Task: estimate the r²SCAN+SOC result for monoclinic Sr$_2$Pt$_4$Si$_3$ (C2, No. 5).
Answer: density of states within about 0.4 eV of the Fermi level 0.513 states/eV per atom

Task: estimate the HSE06 result for the neutral point defect V$_\text{Si}$ (site 2 of 11) in monoclinic Ge$_4$Si$_{11}$C (Cm, No. 8) (supercell size: 32 atoms).
Answer: density of states within about 0.4 eV of the Fermi level 0.112 states/eV per atom

Task: estimate the HSE06 result for the point defect Sc$_\text{Ca}$ in hexagonal CaPt$_3$Al$_2$ (P6/mmm, No. 191) (16.7% Sc-doped).
Answer: density of states within about 0.4 eV of the Fermi level 0.250 states/eV per atom

Task: estimate the r2SCAN result for triclinic Rh$_2$NiSe$_6$ (P$\bar{1}$, No. 2).
Answer: density of states within about 0.4 eV of the Fermi level 0.396 states/eV per atom

Task: estimate the r2SCAN result for the point defect Ir$_\text{Pt}$ in tetragonal Ru$_2$PtGa$_4$ (I4/mmm, No. 139) (substitution level 1/4).
Answer: density of states within about 0.4 eV of the Fermi level 0.337 states/eV per atom

Q: What does HSE06 give for Cu substituting for Zn in La5Zn2Sn (I4/mcm) (1 in 8)?
A: The density of states within about 0.4 eV of the Fermi level is 0.904 states/eV per atom.

Q: What does PBEsol give for the neutral point defect H$_\text{i}$ in cubic Cu$_7$P (Fm$\bar{3}$m, No. 225) (supercell size: 32 atoms)?
A: The density of states within about 0.4 eV of the Fermi level is 0.291 states/eV per atom.

Q: What does PBEsol give for tetragonal CaMgAu$_5$ (I$\bar{4}$m2, No. 119)?
A: The density of states within about 0.4 eV of the Fermi level is 0.351 states/eV per atom.

Q: What does HISS give for the neutral point defect Al$_\text{Pd}$ (12-fold site) in orthorhombic PtPd$_2$Al (Fmmm, No. 69) (supercell size: 32 atoms)?
A: The density of states within about 0.4 eV of the Fermi level is 0.287 states/eV per atom.

Task: estimate the rev-vdW-DF2 result for a neutral Lu vacancy (4-fold site) in Lu5Ga3O (Fmmm) (36-atom cell).
Answer: density of states within about 0.4 eV of the Fermi level 0.568 states/eV per atom

Task: estimate the PBEsol result for double perovskite Ba$_2$YOsO$_6$ (remark: not the ground state).
Answer: density of states within about 0.4 eV of the Fermi level 0.292 states/eV per atom and spin polarisation near the Fermi level 30.09 %

Task: estimate the AM05 result for fluorite-type PtSn$_2$.
Answer: density of states within about 0.4 eV of the Fermi level 0.355 states/eV per atom

Q: What does r²SCAN+D3(BJ)-ATM+SOC give for As substituting for Ge (4-fold site) in Sr2Ir4InGe3 (C222) (1 in 9)?
A: The density of states within about 0.4 eV of the Fermi level is 0.434 states/eV per atom.

Task: estimate the r2SCAN result for the point defect Ni$_\text{Pt}$ in monoclinic BaPtP$_2$ (P2/m, No. 10) (substitution level 1/8).
Answer: density of states within about 0.4 eV of the Fermi level 0.127 states/eV per atom

Task: estimate the r²SCAN+SOC result for tetragonal Ti$_2$IrPtCu$_2$Al$_2$ (P$\bar{4}$m2, No. 115).
Answer: density of states within about 0.4 eV of the Fermi level 0.501 states/eV per atom

Q: What does HSE06 give for trigonal ZrNb$_3$CN$_3$ (P3m1, No. 156)?
A: The density of states within about 0.4 eV of the Fermi level is 0.308 states/eV per atom.

Q: What does HSE06 give for the neutral point defect V$_\text{C}$ (next to 3 Hf and 3 Nb) in trigonal Hf$_2$TaNb$_3$C$_6$ (P$\bar{3}$m1, No. 164) (supercell size: 48 atoms)?
A: The density of states within about 0.4 eV of the Fermi level is 0.259 states/eV per atom.

Task: estimate the vdW-DF-cx result for the neutral point defect Y$_\text{Ag}$ in tetragonal Y$_2$Pd$_5$Ag (I4/mmm, No. 139) (supercell size: 32 atoms).
Answer: density of states within about 0.4 eV of the Fermi level 0.291 states/eV per atom

Q: What does TASK give for the neutral point defect Ir$_\text{i}$ in monoclinic Ca$_3$Ir$_2$Si$_4$ (C2/m, No. 12) (supercell size: 27 atoms)?
A: The density of states within about 0.4 eV of the Fermi level is 0.315 states/eV per atom.

Task: estimate the r²SCAN-L result for the neutral point defect V$_\text{Mg}$ (next to 6 Mg, 4 Pt and 2 Zr) in orthorhombic Mg$_3$ZrPt$_2$ (Pmc2$_1$, No. 26) (supercell size: 24 atoms).
Answer: density of states within about 0.4 eV of the Fermi level 0.543 states/eV per atom

Q: What does PBEsol give for orthorhombic TiNbWCo$_9$ (Amm2, No. 38) (remark: doubtful: it relaxed to a cell whose proportions differ from the given one's by over 8%)?
A: The density of states within about 0.4 eV of the Fermi level is 1.054 states/eV per atom.

Q: What does WC give for the neutral point defect v$_\text{V}$ in hexagonal V$_2$W$_3$N$_5$ (P$\bar{6}$m2, No. 187) (supercell size: 40 atoms)?
A: The density of states within about 0.4 eV of the Fermi level is 0.447 states/eV per atom.

Task: estimate the r²SCAN+rVV10 result for Ti13Si3 (Pmm2).
Answer: density of states within about 0.4 eV of the Fermi level 0.949 states/eV per atom

Task: estimate the HSE06 result for the point defect I$_\text{S}$ (next to 2 Mo and 1 Ta) in a sheet of TaMoS$_2$Se$_2$ (substitution level 1/12).
Answer: density of states within about 0.4 eV of the Fermi level 0.243 states/eV per atom

Q: What does optB88-vdW give for orthorhombic Ir$_2$Si (Pnma, No. 62)?
A: The density of states within about 0.4 eV of the Fermi level is 0.491 states/eV per atom.

Task: estimate the optPBE-vdW result for Cr substituting for W (site 1 of 2) in TiW4Si10 (I4/mmm) (12.5% Cr).
Answer: density of states within about 0.4 eV of the Fermi level 0.218 states/eV per atom

Q: What does r2SCAN give for the neutral point defect Pd$_\text{Zn}$ in rhombohedral Sr$_2$PdZn (R3m, No. 160) (supercell size: 28 atoms)?
A: The density of states within about 0.4 eV of the Fermi level is 0.584 states/eV per atom.

Q: What does PBEsol give for the neutral point defect V$_\text{Mo}$ (14-fold site) in trigonal Hf$_5$Mo$_5$Ge$_6$ (P321, No. 150) (supercell size: 32 atoms)?
A: The density of states within about 0.4 eV of the Fermi level is 0.652 states/eV per atom.

Task: estimate the HSE06 result for the neutral point defect V$_\text{Pt}$ (next to 12 Ni) in monoclinic MnPt$_3$Ni$_8$ (P2/m, No. 10) (supercell size: 24 atoms).
Answer: density of states within about 0.4 eV of the Fermi level 0.336 states/eV per atom, spin polarisation near the Fermi level -34.36 %, net spin moment of the cell 25.14 μB and largest spin moment on one atom 4.126 μB

Q: What does r2SCAN give for MoSi7C8 (P3m1)?
A: The density of states within about 0.4 eV of the Fermi level is 0.113 states/eV per atom.

Task: estimate the HSE06 result for the neutral point defect Ga$_\text{Ag}$ in tetragonal AgInGa$_2$ (P4/mmm, No. 123) (supercell size: 32 atoms).
Answer: density of states within about 0.4 eV of the Fermi level 0.319 states/eV per atom

Task: estimate the HSE06 result for a neutral N vacancy (site 4 of 4) in Hf4CN3 (C2/m) (48-atom cell).
Answer: density of states within about 0.4 eV of the Fermi level 0.216 states/eV per atom